We ran HSE06 on MnNi7 (space group Fm-3m, #225) (under biaxial strain of -0.75% in the (001) plane) (remark: doubtful: the cells may be in different spin or electronic states, so their differences needn't come from the stated change) and found that its density of states within about 0.2 eV of the Fermi level is 0.407 states/eV per atom, its spin polarisation near the Fermi level is -39.51 %, its largest spin moment on one atom is 3.915 μB, its energy relative to the unstrained cell is 0.514 meV/atom and its mean in-plane stress, positive in tension is -0.769 GPa.